wurtzite AlN alloyed with Zn and Ti at 16.7% and 16.7% of the cation sites, respectively ((0001) film at -1% biaxial strain, one quasi-random Al32Zn8Ti8N48 cell, uniform polarization reversal through the layered hexagonal structure) was studied in r²SCAN (remark: the same calculation in r2SCAN+rVV10 missed its lab check; real films switch at far lower fields), where its homogeneous-switching coercive field from the path's steepest slope, forward equals 33.1 MV/cm and its intrinsic Ec from the steepest slope of the path (backward) equals 32.3 MV/cm. Within ωB97M-V//ωB97X-D3(BJ), the reactant complex of the gas-phase abstraction Ti(CH3)Cl3 + CH3 → Ti(CH2)Cl3 + CH4 (doublet) (remark: not checked against measurements) is found to have an enthalpy relative to the separated reactants at 298 K of -3.2 kJ/mol. Within CCSD(T)//ωB97X-D3(BJ), the gas-phase ion-pair formation e⁻ + SiCpCl3 → SiCl3⁻ + Cp⁺ + e⁻ (remark: not checked against measurements) is found to have a 0 K thermochemical threshold energy of 8.77 eV. Within r2SCAN+rVV10, wurtzite AlN with Zn on 25% of the cation sites and Mo on 8.33% of the cation sites (stress-free, one quasi-random Al32Zn12Mo4N48 cell, uniform polarization reversal through the layered hexagonal structure) (remark: not checked against measurements; an electronic state is unsure; a structure has almost no gap, so the k-mesh may be too coarse; a structure wasn't relaxed in its final electronic state) is found to have a barrier height for polarization switching of 198.4 meV per formula unit and a reaction energy of polarization switching, E_final − E_initial, without dopant rearrangement of 20.7 meV per formula unit.